When a neutral P-on-Ta antisite in TaNb5As2P4 (space group P1) (48-atom cell, from the pure elements) is calculated with hybrid DFT (HSE06) (remark: doubtful: it includes the strain energy of another functional's geometry), the formation energy E_f is 4.75 eV.
We ran DFT (r2SCAN) on a neutral Ta vacancy in Ta2W2MoRu5 (space group P2/m) (30-atom cell) and found that its electronic density of states near the Fermi level (within about 0.4 eV) is 0.480 states/eV per atom.